DFT results

With DFT-PBEsol, we obtain for Ni₄InSb in C2/m, No. 12 an E_f of -0.05 eV atom⁻¹. With DFT (r2SCAN), we obtain for HgMn₃SeTe₃ in P3m1, No. 156 (remark: not the ground state) an E_f of -0.53 eV atom⁻¹. Calculations on AgCu₂Cl₄ in I4̄, No. 82 with MS2 (remark: doubtful: it includes the strain energy of another functional's geometry) yield an E_f of -0.42 eV atom⁻¹. Calculations on ordered CdS₀.₂₅Te₀.₇₅ in Amm2, No. 38 with PET-OMat-S (machine-learned potential) yield an E_f of -0.48 eV atom⁻¹. With DFT-PBEsol, we obtain for SrCu2O3 in Pmmn an E_f of -1.38 eV atom⁻¹. Calculations on ordered Sc₀.₂₅Ga₀.₂₅Al₀.₅N in P3m1, No. 156 with PET-OMat-S (machine-learned potential) yield an E_f of -1.22 eV atom⁻¹. Calculations on MoTaC2 in P63/mmc with PET-OMat-S (machine-learned potential) yield an E_f of -0.23 eV atom⁻¹. With r2SCAN+SOC, we obtain for TiVGe in I4/mmm (remark: doubtful: it includes the strain energy of another functional's geometry) an E_f of -0.64 eV atom⁻¹. Calculations on Ba₃Mg₂Cu₂P₄ in P3̄m1, No. 164 with DFT (r2SCAN) yield an E_f of -0.99 eV atom⁻¹. With optB88-vdW, we obtain for Nb2AgC in R-3m an E_f of -0.29 eV atom⁻¹. With MS-PBEl, we obtain for LiAgZnGeTe4 in I-4 (remark: doubtful: it includes the strain energy of another functional's geometry) an E_f of -0.34 eV atom⁻¹. With BEEF-vdW, we obtain for ordered Mg₀.₅Cd₀.₅Se₀.₅Te₀.₅ in R3m, No. 160 an E_f of -0.80 eV atom⁻¹. With DFT (LDA), we obtain for Hf₂InAlC in P4/mmm, No. 123 an E_f of -0.34 eV atom⁻¹. Calculations on Zr₂CrFe₃ in R3̄m, No. 166 with r2SCAN+rVV10 (remark: not the ground state; doubtful) yield an E_f of -0.05 eV atom⁻¹. Calculations on Sr₄PbS₅ in I4/mmm, No. 139 with rSCAN (remark: doubtful: it includes the strain energy of another functional's geometry) yield an E_f of -2.10 eV atom⁻¹. Calculations on YZnNS in R-3m with PET-OMat-S+D3(BJ) (machine-learned potential) yield an E_f of -1.01 eV atom⁻¹.